A surface Hf atom (bonded to 6 O, and to S of the adsorbate; 3.3 Å below the adsorbate-free surface's top heavy atom) beside intact adsorbed EtSH on a-HfO2 (6.7 OH/nm²) (adsorbed at an areal density of 0.84/nm²) was studied in PBEsol ΔSCF on r2SCAN+rVV10 geometries (remark: its lab check passed, but had no case like this; one small patch, and a learned potential made the glass; its calibration, in a metal, may not carry over; less sure for a transition metal in a compound), where its EB(Hf 4f7/2) (adsorbate-free surface E_vac = 0, calibrated to one experimental line) equals 20.38 eV.